Simulation summary

When Zn_Cu in monoclinic Na2Cu4S3 (C2/m) (4i site at (0.09, 0, 0.01)) is calculated with r2SCAN with HSE06 band edges (remark: further charges may be stable), the ε(+/−) − Ev is 0.62 eV and the Ec − ε(+/−) is 0.15 eV.